Computed values

Task: estimate the DD-r2SCANH with spin-orbit coupling result for Sn₂ScCsO₆ (No. 162).
Answer: computed Eg 6.65 eV

Task: estimate the DFT-HSE06 result for K4LiNb3O10 (P63mc).
Answer: computed Eg 4.38 eV

Task: estimate the r2SCANh result for InI (indium monoiodide) (No. 63).
Answer: computed Eg 2.02 eV

Q: What does DFT-HSE06 give for NH₃OF₄ (No. 1)?
A: The computed Eg is 5.43 eV.

Task: estimate the DFT-HSE06 result for CuNa₂P (No. 63).
Answer: computed Eg 1.31 eV

Q: What does DFT-r2SCAN give for Ti₂GeSi₃ (No. 5)?
A: The computed Eg is 0.00 eV.

Q: What does DFT-HSE06 give for Hg(OH)F (mercury hydroxyfluoride) (No. 19)?
A: The computed Eg is 2.78 eV.

Q: What does DFT-HSE06 give for NaNO₃ (nitrate of soda) (No. 40)?
A: The computed Eg is 5.09 eV.